Calculated properties

* hydroxylated monoclinic HfO2(-111) surface (2.3 terminal OH/nm², 2.3 bridging OH/nm²), C atom (bonded to 3 H and N; one of 8 alike) of intact adsorbed Zr(NMe2)4, coverage 0.76 × 10¹⁴ cm⁻²: HSE06 ΔSCF on r2SCAN+rVV10 geometries (remark: not checked against measurements; at best metastable, as a reacted form is lower) core-level C 1s binding-energy shift (relative to C bonded to 3 H and N in gaseous Zr(NMe2)4, a mean over 8 such atoms) -0.80 eV
* low-cristobalite SiO2 (101) facet terminated by single silanols at 4.9/nm², C atom (in C3H9NSi; bonded to 3 H and N; one of 2 alike) of the adsorbed product of the step O-SiMe2(NMe2)* + H → O-SiMe(NMe2)* + CH4 (earlier: SiMe2(NMe2)2 binds at O-H and loses NMe2 as HNMe2), coverage 0.61 × 10¹⁴ cm⁻²: HSE06 ΔSCF on r2SCAN+rVV10 geometries (remark: not checked against measurements; the product may have lower forms) core-level C 1s binding-energy shift (relative to C bonded to 3 H and N in gaseous SiMe2(NMe2)2) 0.19 eV